When cubic NbMnFeCo (F-43m, no. 216) is calculated with DFT (r2SCAN), the magnetization M is 1.3 μB per atom.
We ran DFT (r2SCAN) on tetragonal RbNaHgSnTe<sub>4</sub> (I-4, no. 82) and found that its magnetization M is 0.0 μB per atom.
When monoclinic Ag<sub>2</sub>CdSiSeS<sub>3</sub> (Cm, no. 8) is calculated with hybrid DFT (HSE06), the magnetization M is 0.0 μB per atom.
We ran DFT (r2SCAN) on tetragonal Cs<sub>4</sub>Ti<sub>3</sub>SiB<sub>4</sub>O<sub>16</sub> (I-42m, no. 121) and found that its magnetization M is 0.0 μB per atom.
When CdIn (Pm-3m) is calculated with DFT (PBEsol), the magnetization M is 0.0 μB per atom.
We ran DFT (r2SCAN) on trigonal MnBe<sub>2</sub>As<sub>2</sub> (P-3m1, no. 164) and found that its magnetization M is 0.0 μB per atom.
When monoclinic nickel metasilicate (C2/c, no. 15) is calculated with r²SCAN+U, the magnetization M is 0.0 μB per atom.
When CsReO4 (I41/a) is calculated with PBE0, the magnetization M is 0.0 μB per atom.
When rhombohedral magnesium nitride (R-3m, no. 166) is calculated with DFT (r2SCAN), the magnetization M is 0.0 μB per atom.
When trigonal Mg<sub>19</sub>BeSe<sub>20</sub> (P3m1, no. 156) is calculated with r²SCAN+rVV10, the magnetization M is 0.0 μB per atom.
When trigonal HgSi<sub>32</sub>C<sub>32</sub> (P-3m1, no. 164) is calculated with DFT (r2SCAN), the magnetization M is 0.0 μB per atom.
When KNaCa2W2Re2O16 (P2) is calculated with DFT (r2SCAN), the magnetization M is 0.0 μB per atom.
When rhombohedral silver(I) nitrate (R3c, no. 161) is calculated with r²SCAN+rVV10, the magnetization M is 0.0 μB per atom.
We ran DFT (r2SCAN) on cubic NbOsSb (F-43m, no. 216) and found that its magnetization M is 0.0 μB per atom.
When tetragonal GeAs<sub>2</sub>Se<sub>3</sub> (P4<sub>1</sub>2<sub>1</sub>2, no. 92) is calculated with r²SCAN+rVV10, the magnetization M is 0.0 μB per atom.
We ran DFT (r2SCAN) on thallium indium disulfide-III and found that its magnetization M is 0.0 μB per atom.
When rhombohedral UWO<sub>6</sub> (R-3, no. 148) is calculated with r²SCAN+U, the magnetization M is 0.0 μB per atom.
When α-Ga<sub>4</sub>GeO<sub>8</sub> is calculated with DFT (r2SCAN), the magnetization M is 0.0 μB per atom.
When rhombohedral Y<sub>2</sub>Si<sub>7</sub>O<sub>2</sub> (R-3m, no. 166) is calculated with DFT (PBEsol), the magnetization M is 0.0 μB per atom.
When rhombohedral Ba<sub>4</sub>O<sub>3</sub> (R-3m, no. 166) is calculated with optB86b-vdW, the magnetization M is 0.0 μB per atom.
We ran r²SCAN+U on double perovskite La<sub>2</sub>NiTiO<sub>6</sub> and found that its magnetization M is 0.0 μB per atom.
We ran HSEsol on orthorhombic magnesium selenate (Imma, no. 74) and found that its magnetization M is 0.0 μB per atom.
When rhombohedral disilicon tritelluride (R-3m, no. 166) is calculated with r²SCAN+D4, the magnetization M is 0.0 μB per atom.
We ran r²SCAN+rVV10 on trigonal ScTe<sub>2</sub> (P-3m1, no. 164) and found that its magnetization M is 0.0 μB per atom.
When BaLaIr3Ge5 (P4mm) is calculated with SCAN, the magnetization M is 0.0 μB per atom.
When triclinic N<sub>2</sub>S<sub>4</sub>O<sub>2</sub> (P-1, no. 2) is calculated with r²SCAN+rVV10, the magnetization M is 0.0 μB per atom.
We ran r²SCAN+rVV10 on rhombohedral WTeSe (R3m, no. 160) and found that its magnetization M is 0.0 μB per atom.
We ran r²SCAN+rVV10 on Nd3Bi2O2 (I4/mmm) (remark: 4f moments left out) and found that its magnetization M is 0.0 μB per atom.
We ran DFT (r2SCAN) on tetragonal KMn<sub>2</sub>As<sub>2</sub> (I4/mmm, no. 139) and found that its magnetization M is 0.0 μB per atom.
We ran DFT (r2SCAN) on monoclinic Zr<sub>4</sub>Nb<sub>4</sub>Ni (C2/m, no. 12) and found that its magnetization M is 0.0 μB per atom.
When tetragonal YRhPdSb (P4/nmm, no. 129) is calculated with DFT (r2SCAN), the magnetization M is 0.1 μB per atom.
When BePt2O5 (Cmcm) is calculated with hybrid DFT (HSE06), the magnetization M is 0.0 μB per atom.